compound; symmetry; system; theory; remark; result; experimental value
monoclinic B2SbAs; Cm; -; r²SCAN; -; "density 5.707 g/cm³; mean distance to the nearest neighbour 2.126 Å; lattice constant a 13.21 Å; lattice constant b 3.537 Å; lattice constant c 8.486 Å; β of the conventional cell 106.0 °"; -
TaS; I41md; -; r²SCAN; -; "density 11.51 g/cm³; mean distance to the nearest neighbour 2.502 Å; lattice constant a 3.313 Å; lattice constant c 11.20 Å; mean distance from the Ta site to its 6 nearest neighbours 2.514 Å"; TaS (phase not stated): density 9.2 g/cm³
monoclinic CsRuO3; P2_1/c; -; GGA-PBEsol; not the ground state; "density 4.621 g/cm³; mean distance to the nearest neighbour 2.043 Å; lattice constant a 6.385 Å; lattice constant b 5.544 Å; lattice constant c 12.75 Å; β of the conventional cell 116.1 °"; -
Cs5AuAs2; R-3m; -; GGA-PBEsol; -; "density 5.466 g/cm³; mean distance to the nearest neighbour 3.225 Å; lattice constant a 6.148 Å; lattice constant c 28.16 Å; mean distance from the Cs site to its first shell of neighbours 3.899 Å"; -
rhombohedral MgFeCl6; R-3; AFM, alternating (10-10) planes; GGA-PBEsol; -; "density 3.032 g/cm³; mean distance to the nearest neighbour 2.265 Å"; -
ZrRhGa; Pnma; -; r²SCAN; -; "density 8.599 g/cm³; mean distance to the nearest neighbour 2.614 Å; lattice constant a 6.605 Å; lattice constant b 4.238 Å; lattice constant c 7.281 Å; shortest distance from Rh to another atom 2.489 Å"; -
Al2Mo2AgCu3; P4mm; -; r²SCAN; -; "density 8.090 g/cm³; mean distance to the nearest neighbour 2.622 Å; lattice constant a 2.767 Å; lattice constant c 14.59 Å; mean distance from the Al site to its first shell of neighbours 2.825 Å"; -
monoclinic C5H4I2OS2; C2/c; -; r2SCAN+D3(BJ); -; "density 2.924 g/cm³; mean distance to the nearest neighbour 1.394 Å; lattice constant a 15.53 Å; lattice constant b 7.958 Å; lattice constant c 7.564 Å; β of the conventional cell 104.7 °"; -
tetragonal Hf5Mn4Cu; P4/mmm; -; GGA-PBEsol; -; "density 12.66 g/cm³; mean distance to the nearest neighbour 2.693 Å; lattice constant a 3.126 Å; lattice constant c 15.78 Å; mean distance from the Cu site to its 8 nearest neighbours 2.792 Å"; -
tetragonal Y6In2CN; P4/mmm; -; r²SCAN; -; "density 5.693 g/cm³; mean distance to the nearest neighbour 2.626 Å; lattice constant a 4.864 Å; lattice constant c 9.729 Å; mean distance from the In site to its 12 nearest neighbours 3.440 Å"; -
Ga2NSb; P3m1; at 5 GPa; r²SCAN; -; "density 6.483 g/cm³; mean distance to the nearest neighbour 2.121 Å; shortest distance from N to its first shell of neighbours 1.916 Å; longest distance from N to its first shell of neighbours 1.969 Å; change in volume -7.675 %"; -
HfOS; P213; -3% uniaxial strain along [001]; r²SCAN; -; "density 8.300 g/cm³; mean distance to the nearest neighbour 2.231 Å; shortest distance from Hf to its first shell of neighbours 2.061 Å; longest distance from Hf to its first shell of neighbours 2.081 Å; mean transverse strain 0.976 %"; -
triclinic Zr4C2NO; P-1; -; r²SCAN; -; "density 6.910 g/cm³; mean distance to the nearest neighbour 2.293 Å; lattice constant a 6.564 Å; lattice constant b 6.571 Å; lattice constant c 6.585 Å"; -
orthorhombic Cd3BeS2Te2; Pmm2; -; GGA-PBEsol; -; "density 5.292 g/cm³; mean distance to the nearest neighbour 2.517 Å; lattice constant a 4.122 Å; lattice constant b 4.204 Å; lattice constant c 12.05 Å; mean distance from the Be site to its 4 nearest neighbours 2.370 Å"; -
Ba7Bi3N2; I4/mmm; -; r²SCAN; -; "density 6.161 g/cm³; mean distance to the nearest neighbour 3.020 Å; lattice constant a 5.422 Å; lattice constant c 29.64 Å; mean distance from the N site to its 5 nearest neighbours 2.735 Å"; -
tetragonal BeMg3Te4; P-4m2; -; r²SCAN; -; "density 4.000 g/cm³; mean distance to the nearest neighbour 2.687 Å; lattice constant a 4.378 Å; lattice constant c 12.83 Å; mean distance from the Mg site to its 4 nearest neighbours 2.774 Å"; -